Calculated properties

Formula; Symmetry; Case; Functional; Remark; Result
nitrogen impurity at the CSL Σ7 (21-30)[0001] symmetric tilt boundary in close-packed hexagonal ruthenium; -; solute concentration at the boundary of 1 atom/0.61 nm²; DFT (r2SCAN); "not checked against measurements; a lower, rearranged form isn't counted; the host has moments that may be an artifact"; ΔE_seg,FS of an interstitial solute from bulk Ru, no solute repositioning after cleavage (negative if bound) -2.29 eV
Ge(001) 2×1 surface without co-adsorbates; -; reaction H* + Cl* → HCl(g) (recombinative desorption) at neighbouring atoms of two dimers in one row (Ge-H and Sn-Cl), cell cross-section 2.56 nm² parallel to the surface; rev-vdW-DF2//r2SCAN+rVV10; "r2SCAN+rVV10 missed its lab check on barriers; the saddle may be that of another motion"; "energy barrier 1.13 eV; backward barrier from the adsorbed products 0.11 eV; overall energy barrier including desorption (largest rise from any state to a later one) 1.31 eV"
low-density amorphous InGaZnO4 (5.53 g/cm³); -; "O atom (bonded to 1 In and 2 Zn; 3.40 Å from the defect) at an O vacancy holding one H (charge -1; as H on metal; the missing O was bonded to 2 In, 1 Ga and 1 Zn; nearest metals Zn at 1.6 Å, In at 2.0 Å, In at 2.7 Å, Ga at 3.3 Å and Zn at 3.4 Å)"; LAK on r2SCAN geometries; "such values missed their lab check; a learned potential made the glass; metals trap two of the electrons, and in HSE06 such forms are almost never as stable as charge +1; includes a lasting rearrangement of the glass"; C_Q(¹⁷O) 4.43 MHz
diamond cubic Si; Fd-3m; Au on Si's site next to N on Si's site, charge +1, spin 1/2, about C1 symmetry, nucleus: Si with 4 Si at 2.35 to 2.39 Å, 5.97 Å from the atom with the most spin; PBEsol on HSE06 geometries; the isotropic part lacks core polarization; "isotropic HFCC of ²⁹Si -11.0 MHz; ²⁹Si dipolar hyperfine coupling T (A∥ = a_iso + 2T) -2.98 MHz"